r2SCAN+rVV10 gives potassium magnesium chloride (K₄MgCl₆) (Im3̄m) a density of 1.93 g/cm^3, a signed distance to the hull of all other phases (positive above) of 65 meV/atom and a cohesive energy per atom of 3.45 eV/atom.
r2SCAN+rVV10 gives gallium tin antimonide (GaSn₂Sb) (I4̄2d) a density of 5.59 g/cm^3, a signed distance to the hull of all other phases (positive above) of 82 meV/atom, a cohesive energy per atom of 3.21 eV/atom and a D(EF) of 0.01 per eV per atom.
r2SCAN predicts that Y2Mo4O15 (P21/c) has a density of 3.98 g/cm^3, a signed distance to the hull of all other phases (positive above) of -3 meV/atom and a cohesive energy per atom of 6.10 eV/atom.
r2SCAN+rVV10 gives chalcopyrite cadmium germanium diarsenide a density of 5.58 g/cm^3, a signed distance to the hull of all other phases (positive above) of -15 meV/atom and a cohesive energy per atom of 3.01 eV/atom. As measured, it has a density of 5.6 g/cm³ (chalcopyrite, 298 K, crystalline).